Computed values

Cu2Nb4O11 (space group Cc) / r2SCAN+U / magnetic moment: 0.00 μB per atom